crystal; symmetry; case; method; remark; energy relative to the P3m1 order [meV/atom]
Nb3TiSi2Sn2; P-3m1, No. 164; 20% unlike-species pairs, P-3m1 ordering; optB88-vdW; doubtful: it includes the strain energy of another functional's geometry; 0.990
Hf3TiBi2As2; P-3m1, No. 164; 0% unlike-species pairs, P-3m1 ordering; PET-MAD-S 1.6 (machine-learned potential); -; 2.239
TiAlN2; Pmma; -; RPA@r2SCAN; -; -55.30
HfZr3Pb2As2; P-6m2; -; HSE06; doubtful: it includes the strain energy of another functional's geometry; -0.046